Simulation summary

- HfTa2C3 in P-3m1: PBEsol min. optical phonon freq. at Γ (imag. as negative) 108.2 cm⁻¹, ρab (phonon-limited, 300 K) 17.09 micro-ohm cm, c-axis resistivity due to electron-phonon scattering at 300 K 16.68 micro-ohm cm, electron-phonon interaction constant lambda 0.566, conduction-electron mean free path at 300 K 6.380 nm
- B2 PdCu in Pm-3m, +2% uniaxial strain along [110]: PBEsol crystal density 10.80 g/cm³, mean nearest-neighbor separation 2.560 Å, minimum first-shell distance around Cu 2.560 Å, longest Cu–X distance (X = first-shell neighbor) 2.582 Å, average lateral strain -0.709 %
- 3C-SiC, -2% uniaxial strain along [110]: WC mh* (harmonic average over directions) 0.504 m_0; vs measured: unstrained SiC (3C, F-43m): hole mass = 0.45 m_e
- defect chalcopyrite CdIn2Se4 in I-4: PBEsol mh* (harmonic average over directions) 0.219 m_0